Computed values

bare bixbyite In2O3(111), reaction HfCl4 → HfCl3* + Cl* (dissociative adsorption), 1.78 nm² surface cell by HSE06-D3(BJ)//r2SCAN+rVV10 (remark: r2SCAN+rVV10 missed its lab check on barriers; a lower path may exist; other bonds change too) -> activation barrier from the start of the path 0.21 eV, relative energy of the transition state (zero = separated reactants) -2.85 eV, Ea,rev 0.15 eV
SiO2 (amorphous, OH surface density 4.1/nm²), etch step (*O)SiF3 + FNO(g) → *ONO + SiF4(g) (FNO breaking the last Si-O back bond; once the site has reacted with 2 HF), Si site with initial Si-F bond lengths of 1.56, 1.57 and 1.57 Å and Si-O of 1.60 Å, cleavage of the 1.60 Å bond, 1.45 nm² surface cell by r2SCAN+rVV10 (remark: this method missed its lab check on barriers; a lower path may exist; one patch of a glass that a learned potential made; one site of one small amorphous model; the surface is metastable, as it has a lower form) -> barrier height ΔE‡ above the adsorbed pre-reaction complex 0.35 eV, transition state energy ETS referenced to the free reactants -0.10 eV, activation energy Ea of the reverse reaction from an intermediate 0.41 eV, overall energy barrier (largest increase from any state to a subsequent one, including desorption) 0.54 eV
Si0.5Ge0.5(100)-(2×1) with one F per dimer atom, etch step (*Ge)2(*SiF)GeF + HF(g) → (*Ge)(*SiF)GeF2 + *GeH (HF breaking the Ge-Ge back bond), 1.22 nm² surface cell by r2SCAN+rVV10 (remark: this method missed its lab check on barriers; one random arrangement of the alloy) -> barrier height measured from the adsorbed state 1.69 eV, apparent activation barrier relative to the separated reactants 1.11 eV, reverse reaction barrier 1.09 eV
GaAs (001) (beta2(2x4) reconstruction, otherwise clean), reaction PH3(g) + CH3* → PH2* + CH4(g) (exchange with a surface group; the molecule's H atom bonds to the surface group's C atom, and the rest of the molecule stays on the surface) at a surface Ga atom at the trench's edge, H on an adjacent As, 2.55 nm² surface cell by ωB97M-V//r2SCAN+rVV10 (remark: not checked against measurements) -> ΔE‡ (from the adsorbed state) 1.83 eV, relative energy of the transition state (zero = separated reactants) 1.05 eV, reverse activation energy from the adsorbed products 1.32 eV
dimer-reconstructed Si(100)-(2×1) surface with each dimer atom capped by one F, etch step F2(g) → F (on a further Si and a further Si) + F (on its neighbour Si), with the surface's Si-Si parted (the first reaction of F2 near the Ge-Si dimer bond of (*Si)2(*SiF)GeF; Ge in place of the reacting Si atom), 1.18 nm² surface cell by HSE06-D3(BJ)//r2SCAN+rVV10 (remark: r2SCAN+rVV10 missed its lab check on barriers; another bond may react more easily) -> barrier height measured from the adsorbed state 0.14 eV, apparent activation barrier relative to the separated reactants 0.16 eV, reverse reaction barrier 5.77 eV, overall activation barrier (maximum energy increase from any state to a subsequent one) 0.16 eV
amorphous phase of HfO2, reaction Hf-O + NH3 → Hf-NH2 + H-O of one molecule with one Hf-O bond, at one representative 2.2 Å Hf–O bond, attacked Hf coordinated by 6 O, leaving O by 4 Hf at 99°, 102° and 105° to that bond by rev-vdW-DF2 on r2SCAN+rVV10 geometries (remark: barely checked against measurements; a learned potential made the glass; other bonds change too; probably about 0.2 eV too low, to judge by coupled cluster on molecules; the search is unsure in glasses with a metal; includes the molecule's move from another atom, where it may react more easily; the attacked bond doesn't fully break) -> barrier height from the molecule's lowest-energy configuration adjacent to the bond 2.89 eV
clean (110) surface of molybdenum, reaction HCOOH → O2CH* + H* (by O-H scission), 1.12 nm² supercell by RPBE//r2SCAN+rVV10 (remark: r2SCAN+rVV10 missed its lab check on barriers) -> barrier height measured from the adsorbed state 0.59 eV, ΔETS (vs. separated reactants) -0.07 eV
hydrogenated amorphous silicon, with 10% H (modelled as H12Si108), reaction Si-Si + HF → Si-F + H-Si of one molecule with one Si-Si bond, at the bond with the lowest transition state found by r2SCAN on r2SCAN+rVV10 geometries (remark: barely checked against measurements; a learned potential made the glass; probably about 0.2 eV too low, to judge by coupled cluster on molecules) -> barrier height from the molecule's lowest-energy configuration adjacent to the bond 0.29 eV
YF3(010), ligand transfer F* + Al(CH3)3 → CH3* + AlF(CH3)2, which hands CH3 to a top Y atom (originally bonded to 8 F), 1.66 nm² cell by r2SCAN+rVV10 (remark: this method missed its lab check on barriers; a higher saddle may lie on the way; a lower path may exist; the saddle may be that of another motion) -> barrier height measured from the adsorbed state 1.21 eV, apparent activation barrier relative to the separated reactants -0.04 eV, reverse activation energy from the adsorbed products 1.10 eV, overall barrier including desorption (largest rise from any state to a later one) 2.04 eV
AlN(10-10), with one NH2 on each top Al and one H on each top N, reaction N-AlMe2* + N → N-AlMe(CH2)* + NH (hydrogen abstraction by a radical; following N-H* + AlMe3 → N-AlMe2* + CH4; the grafted Al is bonded to one N and one NH2 of the surface), 0.93 nm² cell by r2SCAN+rVV10 (remark: not checked against measurements) -> intrinsic activation energy (adsorbed state to transition state) 0.68 eV, transition state energy ETS referenced to the non-interacting reactants 0.58 eV, reverse activation energy relative to the adsorbed products 0.10 eV, overall energy barrier including desorption (largest rise from any state to a subsequent one) 0.74 eV
clean TiN(100), reaction Ru(chd)(CO)3 → C9H7O3Ru* + H* (by C-H scission, on the surface's metal atoms; Ru(chd)(CO)3 = tricarbonyl(1,3-cyclohexadiene)ruthenium) at a full inhibitor layer of butanethiol (bound by BuSH → C4H9S* + ½ H2; 5.6 per nm²), 1.78 nm² supercell by r2SCAN+rVV10 (remark: not checked against measurements; from a constrained structure, not a true saddle; its electronic state is in doubt; the inhibitors move aside, over an unknown barrier; the reference layer relaxed to a lower form) -> barrier height measured from the adsorbed state 5.52 eV
clean (110) surface of tungsten, reaction SiMe3(NMe2) → C5H14NSi* + H* (by C-H scission; SiMe3(NMe2) = (dimethylamino)trimethylsilane), 1.13 nm² supercell by rev-vdW-DF2//r2SCAN+rVV10 (remark: r2SCAN+rVV10 missed its lab check on barriers) -> barrier height measured from the adsorbed state 0.34 eV, ΔETS (vs. separated reactants) -0.77 eV
otherwise H-passivated Ge(110) surface, reaction GeCl4(g) → GeCl3* + Cl* (dissociative adsorption) at two bonded surface atoms (bare Ge and bare Ge), 1.36 nm² surface cell by rev-vdW-DF2//r2SCAN+rVV10 (remark: r2SCAN+rVV10 missed its lab check on barriers) -> ΔE‡ (from the adsorbed state) 0.25 eV, relative energy of the transition state (zero = separated reactants) -0.10 eV, Ea,rev 1.84 eV, effective energy barrier (largest climb from any state to any later state on the path) 0.25 eV
GaF3(01-12) at its fivefold site, ligand transfer F* + AlCl(CH3)2 → Cl* + AlF(CH3)2, which hands Cl to a top Ga atom (originally bonded to 5 F), 2.01 nm² cell by rev-vdW-DF2//r2SCAN+rVV10 (remark: r2SCAN+rVV10 missed its lab check on barriers; no saddle was found; the ligand ends on another atom) -> barrier height measured from the adsorbed state 1.52 eV
clean silicon (001) surface with a 2×1 reconstruction, reaction SiH4(g) → SiH3* + H* (dissociative adsorption; SiH3 goes to the As atom and H to the Si atom) at the two atoms of one dimer (bare Si and bare As), 2.36 nm² surface cell by RPBE//r2SCAN+rVV10 (remark: r2SCAN+rVV10 missed its lab check on barriers) -> ΔE‡ (from the adsorbed state) 0.43 eV, relative energy of the transition state (zero = separated reactants) 0.70 eV, Ea,rev 1.42 eV, effective energy barrier (largest climb from any state to any later state on the path) 0.70 eV
amorphous Si2N2O functionalized with NH2 at 1.7/nm², OH at 3.4/nm² and NH at 3.4/nm², reaction N-H* + PH2(tBu) → N-PH2* + isobutane (PH2(tBu) = (tert-butyl)phosphine), 1.18 nm² supercell by optB88-vdW//r2SCAN+rVV10 (remark: r2SCAN+rVV10 missed its lab check on barriers; its edge-sharing tetrahedra may be unusually reactive; one patch of a glass that a learned potential made; the slab has a lower form) -> barrier height measured from the adsorbed state 3.06 eV, ΔETS (vs. separated reactants) 2.41 eV
clean (111) surface of copper, reaction BuNH2 → C4H10N* + H* (by N-H scission; BuNH2 = butylamine), 0.88 nm² supercell by optB88-vdW//r2SCAN+rVV10 (remark: r2SCAN+rVV10 missed its lab check on barriers) -> barrier height measured from the adsorbed state 1.69 eV, ΔETS (vs. separated reactants) 0.60 eV
Ru(0001) + 1.0 Cl nm⁻² (terrace), etch step *Ru + *Cl → RuCl(g) (the Ru is an adatom, and takes Cl from the terrace), 1.01 nm² surface cell by r2SCAN+rVV10 (remark: not checked against measurements; a structure isn't fully relaxed) -> forward activation energy 0.47 eV, reverse activation energy from the adsorbed products 0.10 eV
amorphous InGaZnO4 with 6.9 OH per 100 Å² of surface, reaction SiMe3(NMe2) → SiMe3* + NMe2* (SiMe3(NMe2) = (dimethylamino)trimethylsilane), 1.16 nm² supercell by r2SCAN+rVV10 (remark: this method missed its lab check on barriers; a lower path may exist; one patch of a glass that a learned potential made; the slab has a lower form) -> barrier height measured from the adsorbed state 0.78 eV, ΔETS (vs. separated reactants) -0.24 eV
clean (111) surface of platinum, reaction MoCl5 → MoCl4* + Cl* at a full inhibitor layer of acetic acid (bound by AcOH → C2H3O2* + ½ H2; 7.2 per nm²), less one molecule per cell,, 1.67 nm² supercell by optB88-vdW//r2SCAN+rVV10 (remark: not checked against measurements; the adsorbed precursor is ionized, so this holds only at about one per cell; the inhibitors move aside, over an unknown barrier) -> barrier height measured from the adsorbed state 1.68 eV
otherwise H-covered 4H-SiC(11-20), reaction B(CH3)3(g) → B(CH3)2* + CH3* (dissociative adsorption; B(CH3)2 goes to the C atom and CH3 to the Si atom) at two bonded surface atoms (bare Si and bare C), 1.07 nm² cell by HSE06-D3(BJ)//r2SCAN+rVV10 (remark: r2SCAN+rVV10 missed its lab check on barriers) -> ΔE‡ (from the adsorbed state) 0.22 eV, relative energy of the transition state (zero = separated reactants) -0.34 eV, Ea,rev 1.92 eV, effective energy barrier (largest climb from any state to any later state on the path) 0.22 eV
clean GaN(0001) 2x2, Ga adatom model, reaction N2H4(g) → NH2* + NH2* (dissociative adsorption; NH2 goes to the Ga rest atom and NH2 to the Ga adatom) at an adatom and the nearest rest atom (bare Ga and bare Ga), 1.05 nm² surface cell by RPBE//r2SCAN+rVV10 (remark: r2SCAN+rVV10 missed its lab check on barriers) -> ΔE‡ (from the adsorbed state) 1.06 eV, relative energy of the transition state (zero = separated reactants) 0.15 eV, Ea,rev 3.14 eV
CuCl(110), ligand transfer Cl* + H(Me2amd) → Me2amd* + HCl (Me2amd = N,N'-dimethylacetamidinate), which hands Me2amd to a top Cu atom (originally bonded to 3 Cl), 1.60 nm² cell by ωB97M-V//r2SCAN+rVV10 (remark: r2SCAN+rVV10 missed its lab check on barriers; a higher saddle may lie on the way; the whole slab distorted, so it may not be the real surface) -> barrier height measured from the adsorbed state 1.78 eV, apparent activation barrier relative to the separated reactants 0.51 eV, reverse reaction barrier with an intermediate as the initial state 0.41 eV
otherwise clean Al0.5Ga0.5N(10-10) surface, reaction H* + H* → H2(g) (recombinative desorption) at two bonded surface atoms (Ga-H and N-H), 1.27 nm² surface cell by r2SCAN+rVV10 (remark: this method missed its lab check on barriers; one random arrangement of the alloy) -> activation energy barrier (Ea) 2.44 eV, reverse activation energy from the adsorbed products 0.70 eV
clean TiC(100), reaction SiMe3(NMe2) → SiMe3* + NMe2* (SiMe3(NMe2) = (dimethylamino)trimethylsilane), 1.21 nm² supercell by RPBE//r2SCAN+rVV10 (remark: r2SCAN+rVV10 missed its lab check on barriers) -> barrier height measured from the adsorbed state 1.74 eV, ΔETS (vs. separated reactants) 2.34 eV
bare β-Si3N4(0001), etch step COF2(g) → COF (on 1 N and 1 Si) + F (on 1 Si) (COF2 breaking its C-F bond), 1.50 nm² cell by r2SCAN+rVV10 (remark: not checked against measurements; no saddle was found; the path starts from an adduct; the saddle covers only a later part of the step; the surface is metastable, as it has a lower form) -> energy barrier measured from the path's initial state 0.00 eV
amorphous Al2O3 with an areal fluorine density of 7.2 atoms/nm², etch step *AlF + HF(g) → *AlF-F + H (on 1 O) (HF splitting its H-F bond), at a site with one Al that starts bonded to F at 1.78, O at 1.80, O at 1.88, O at 1.88 and O at 1.88 Å, 1.11 nm² cell by HSE06-D3(BJ)//r2SCAN+rVV10 (remark: not checked against measurements; a lower path may exist; a surface atom is also pulled from its site; one patch of a glass that a learned potential made; one site of one small amorphous model; the surface is metastable, as it has a lower form) -> barrier height ΔE‡ above the adsorbed pre-reaction complex 0.44 eV, transition state energy ETS referenced to the free reactants -0.46 eV, Ea,rev 0.82 eV
amorphous TiO2 with 4.1 OH per 100 Å² of surface, reaction C4H12NSi* + H2 → C4H13NSi + H* at a full inhibitor layer of bis(dimethylamino)dimethylsilane (bound by SiMe2(NMe2)2 + H* → SiC4H12N* + C2H7N; 2.0 per nm²), 1.46 nm² supercell by HSE06-D3(BJ)//r2SCAN+rVV10 (remark: r2SCAN+rVV10 missed its lab check on layers' densities and losses; one patch of a glass that a learned potential made; the saddle covers only part of the step) -> barrier height measured from the adsorbed state 2.07 eV, ΔETS (vs. separated reactants) 1.98 eV
(111) surface of CaF2, ligand transfer F* + Al(CH3)3 → CH3* + AlF(CH3)2, which hands CH3 to a top Ca atom (originally bonded to 7 F), 1.52 nm² surface cell by HSE06-D3(BJ)//r2SCAN+rVV10 (remark: r2SCAN+rVV10 missed its lab check on barriers; no saddle was found; the barrier may be largely the molecule's release from another site; the ligand ends on another atom) -> barrier height measured from the adsorbed state 2.70 eV
OH-covered Cu2O(100) (5.6 bridging OH per nm²), a model for native Cu oxide, reaction O-H* + Ru(C6H6)(chd) → O-Ru(C6H6)(chd·H)* (Ru(C6H6)(chd) = (benzene)(1,3-cyclohexadiene)ruthenium), 1.43 nm² supercell by HSE06-D3(BJ)//r2SCAN+rVV10 (remark: r2SCAN+rVV10 missed its lab check on barriers; a lower path may exist) -> barrier height measured from the adsorbed state 1.70 eV, ΔETS (vs. separated reactants) 0.63 eV
uncovered (010) face of NiSi in the Pnma axis convention where b is the smallest lattice constant, etch step SF6(g) → 2 F (each on 1 Si) + SF4 (on 1 Ni), where the SF4 is held only through its F, with no bond from its S to the surface (SF6 breaking its S-F bond), 1.13 nm² surface cell by rev-vdW-DF2//r2SCAN+rVV10 (remark: not checked against measurements; a structure isn't fully relaxed; the surface is metastable, as it has a lower form) -> barrier height measured from the adsorbed state 0.10 eV, apparent activation barrier relative to the separated reactants -0.09 eV, reverse reaction barrier 4.95 eV, overall activation barrier (maximum energy increase from any state to a subsequent one) 0.10 eV
amorphous phase of MgSiO3, reaction Mg-O + H2O → Mg-OH + H-O of one molecule with one Mg-O bond, one typical site with d(Mg–O) = 1.99 Å, CN(attacked Mg) = 5 O, CN(leaving O) = 1 Si + 2 Mg, angles at O = 121° and 145° to this bond by r2SCAN on r2SCAN+rVV10 geometries (remark: barely checked against measurements; a learned potential made the glass; other bonds change too; probably about 0.2 eV too low, to judge by coupled cluster on molecules; the search is unsure in glasses with a metal; includes the molecule's move from another atom, where it may react more easily; the attacked bond doesn't fully break; the product is barely a minimum) -> barrier height from the molecule's lowest-energy configuration adjacent to the bond 0.88 eV